zinc-blende ZnS (F-43m, cubic) | r2SCAN+rVV10 | pressure coefficient of the mean refractive index 0.53 10⁻³ per GPa | maximum stress-optic coefficient 18.83 per TPa | highest AO figure of merit for longitudinal acoustic waves 2.00 10⁻¹⁵ s³/kg | maximum Brillouin figure of merit n⁷p²/(ρv) 75.7 10⁻⁹ m² s/kg